At the r²SCAN+SOC level, the (110) surface of CdSnBi2 (space group I-42d) (4.7 Å film) shows an electron affinity of 4.07 eV. According to SG4, a freestanding sheet of NaTaBr₆ (space group C2/m, no. 12) (1 layer) has an electron affinity of 4.76 eV. At the DFT (LDA) level, a freestanding sheet of orthorhombic silicon diphosphide (space group Pnma, no. 62) (2 layers) shows an electron affinity of 4.60 eV. According to DFT (LDA), magnesium boron nitride(110) surface (space group P4/mmm, no. 123) (4.4 Å film) has an electron affinity of 3.51 eV.